With DFT-r2SCAN, we obtain for V2BC (Cmcm) a formation energy from the elements of -0.72 eV per atom.

Calculations on CaMg4Pd (Cmcm) with DFT-PBEsol yield a formation energy from the elements of -0.32 eV per atom.

With r2SCAN+rVV10, we obtain for Sr3Au2Zn2P4 (P-3m1) a formation energy from the elements of -0.93 eV per atom.

Calculations on HfSiTe (P4/nmm) with r2SCAN+rVV10 yield a formation energy from the elements of -0.81 eV per atom.

With DFT-r2SCAN, we obtain for PaB6 (Pm-3m) a formation energy from the elements of -0.41 eV per atom.

Calculations on LiSnP (R3m) with DFT-r2SCAN yield a formation energy from the elements of -0.38 eV per atom.

Calculations on Th2AsO3 (I4/mmm) with DFT-r2SCAN yield a formation energy from the elements of -3.41 eV per atom.

Calculations on Hg(OH)F (P212121) with DFT-r2SCAN yield a formation energy from the elements of -1.14 eV per atom.

Calculations on Pb3Br4Cl10 (C2/m) with r2SCAN+rVV10 yield a formation energy from the elements of -0.77 eV per atom.

With DFT-r2SCAN, we obtain for Rb3TlF6 (R-3) a formation energy from the elements of -2.64 eV per atom.

With DFT-r2SCAN, we obtain for Li2CaMg3 (P6/mmm) a formation energy from the elements of -0.02 eV per atom.

With optB86b-vdW, we obtain for BeNF7 (Cmc21) a formation energy from the elements of -1.37 eV per atom.